First-principles data

| Compound | Space group | Method | Index of refraction at 589 nm approximately perpendicular to the bc-plane | n (λ = 589 nm, E at 40° to c) | Refractive index at 589 nm in a direction 47° from the b axis |
|---|---|---|---|---|---|
| C18H13Br | P-1 | r2SCAN+rVV10 shifted to the HSE06 gap | 1.70 | 1.96 | 2.05 |